Calculated properties

The I1 stacking fault on (0001) in Re (P63/mmc) (under 2% compressive biaxial strain in the plane) was studied in RPBE on r2SCAN geometries (remark: not checked against measurements), where its fault energy per unit area equals 66.4 mJ/m².
Within r²SCAN, the double-layer Shockley stacking fault (6,2) on the (0001) basal plane of SiC (P6_3mc) (4H polytype, Zhdanov notation read towards the Si face, free-hole concentration p = 10×10²⁰ cm⁻³) (remark: not checked against measurements) is found to have a fault energy per unit area of 5.9 mJ/m².
Within HSE06 on r2SCAN geometries, the coherent twin boundary on (111) in GaAs (F-43m) (a rotation twin, with 2×10²⁰ free electrons per cm³) (remark: not checked against measurements; the cell has little or no gap) is found to have a fault energy per unit area of 21.8 mJ/m².
Within PBEsol on r2SCAN geometries, the IDB* inversion domain boundary on (10-10) in GaN (P6_3mc) (2% in-plane biaxial tension (strain)) (remark: not checked against measurements) is found to have a fault energy per unit area of 238 mJ/m².